Computed values

## Y2AsTe (space group R-3m, No. 166)
PET-OMat-S (machine-learned potential) results
elastic constant C44: 53.14 GPa
Poisson's ratio from the Hill-averaged bulk and shear moduli: 0.257
longitudinal wave velocity of the polycrystalline aggregate: 4.499 km s⁻¹
transverse acoustic velocity v_T in polycrystalline form: 2.572 km s⁻¹
Debye temperature derived from elastic moduli: 283.6 K

## YCr4C4 (space group I4/m)
SevenNet-0 (machine-learned potential) results
elastic constant C44: 75.75 GPa
Poisson's ratio from the Hill-averaged bulk and shear moduli: 0.330
longitudinal wave velocity of the polycrystalline aggregate: 6.515 km s⁻¹
transverse acoustic velocity v_T in polycrystalline form: 3.283 km s⁻¹
Debye temperature derived from elastic moduli: 496.7 K

## MoNi5 (space group P-62m, No. 189)
EAM (force field) results
elastic constant C44: 36.05 GPa
Poisson's ratio from the Hill-averaged bulk and shear moduli: 0.355
longitudinal wave velocity of the polycrystalline aggregate: 4.819 km s⁻¹
transverse acoustic velocity v_T in polycrystalline form: 2.287 km s⁻¹
Debye temperature derived from elastic moduli: 338.2 K

## Fe4IrCuGe2 (space group P-4m2, No. 115)
MACE-MPA-0 (machine-learned potential) results
elastic constant C44: 71.40 GPa
Poisson's ratio from the Hill-averaged bulk and shear moduli: 0.370
longitudinal wave velocity of the polycrystalline aggregate: 4.576 km s⁻¹
transverse acoustic velocity v_T in polycrystalline form: 2.079 km s⁻¹
Debye temperature derived from elastic moduli: 299.0 K

## BaZrAs2 (space group P6_3/mmc, No. 194)
SevenNet-l3i5 (machine-learned potential) results
elastic constant C44: 37.64 GPa
Poisson's ratio from the Hill-averaged bulk and shear moduli: 0.311
longitudinal wave velocity of the polycrystalline aggregate: 4.287 km s⁻¹
transverse acoustic velocity v_T in polycrystalline form: 2.246 km s⁻¹
Debye temperature derived from elastic moduli: 248.2 K

## Cs2AgAuTe2 (space group P-6m2, No. 187)
vdW-DF3-opt1 results
elastic constant C44: 13.15 GPa
Poisson's ratio from the Hill-averaged bulk and shear moduli: 0.288
longitudinal wave velocity of the polycrystalline aggregate: 2.791 km s⁻¹
transverse acoustic velocity v_T in polycrystalline form: 1.523 km s⁻¹
Debye temperature derived from elastic moduli: 153.2 K

## MoNi7 (space group P-6m2, No. 187)
PET-OMat-S (machine-learned potential) results
elastic constant C44: 65.46 GPa
Poisson's ratio from the Hill-averaged bulk and shear moduli: 0.329
longitudinal wave velocity of the polycrystalline aggregate: 5.907 km s⁻¹
transverse acoustic velocity v_T in polycrystalline form: 2.983 km s⁻¹
Debye temperature derived from elastic moduli: 443.7 K

## In3Al4As4Sb3 (space group R3m)
SevenNet-0 (machine-learned potential) results
elastic constant C44: 15.17 GPa
Poisson's ratio from the Hill-averaged bulk and shear moduli: 0.334
H_V (empirical estimate): 2.722 GPa
longitudinal wave velocity of the polycrystalline aggregate: 3.967 km s⁻¹
transverse acoustic velocity v_T in polycrystalline form: 1.982 km s⁻¹
Debye temperature derived from elastic moduli: 215.8 K

## Cr4Zn2CAs (space group P-3m1, No. 164)
PET-OMat-S (machine-learned potential) results
elastic constant C44: 79.62 GPa
Poisson's ratio from the Hill-averaged bulk and shear moduli: 0.340
longitudinal wave velocity of the polycrystalline aggregate: 6.057 km s⁻¹
transverse acoustic velocity v_T in polycrystalline form: 2.982 km s⁻¹
Debye temperature derived from elastic moduli: 431.8 K

## Ta3Ge (space group I-4, No. 82), cell parameters taken from Ta3Si
PET-MAD-S 1.6 (machine-learned potential) results
elastic constant C44: 74.68 GPa
Poisson's ratio from the Hill-averaged bulk and shear moduli: 0.313
longitudinal wave velocity of the polycrystalline aggregate: 4.503 km s⁻¹
transverse acoustic velocity v_T in polycrystalline form: 2.349 km s⁻¹
Debye temperature derived from elastic moduli: 305.7 K

## La2YNi9 (space group R-3m, No. 166)
PET-OMat-S (machine-learned potential) results
elastic constant C44: 43.89 GPa
Poisson's ratio from the Hill-averaged bulk and shear moduli: 0.334
longitudinal wave velocity of the polycrystalline aggregate: 4.611 km s⁻¹
transverse acoustic velocity v_T in polycrystalline form: 2.304 km s⁻¹
Debye temperature derived from elastic moduli: 312.6 K

## ordered Hg0.6Zn0.4S (space group R3m, No. 160)
MACE-MPA-0+D3(BJ) (machine-learned potential) results
elastic constant C44: 13.98 GPa
Poisson's ratio from the Hill-averaged bulk and shear moduli: 0.374
longitudinal wave velocity of the polycrystalline aggregate: 3.616 km s⁻¹
transverse acoustic velocity v_T in polycrystalline form: 1.622 km s⁻¹
Debye temperature derived from elastic moduli: 190.8 K